DFT results

When rhodium at the indium position (RhIn) in bixbyite In₂O₃ (charge +2, spin 1, on the In site with 6 O at a mean 2.18 Å, about Ci symmetry, nucleus: In with 6 O at 2.12 to 2.28 Å, 3.35 Å from the atom with the most spin, mean of 2 alike) is calculated with HSE06, the quadrupole coupling eQVzz/h of ¹¹⁵In is 156 MHz, the field-gradient asymmetry η is 0.60 and the net spin on the atom (in its Voronoi cell) is -0.001 electrons.